Simulation summary

1. ZnZrF6 in Fm-3m: r²SCAN (remark: without LO-TO splitting) highest zone-center phonon 664 cm⁻¹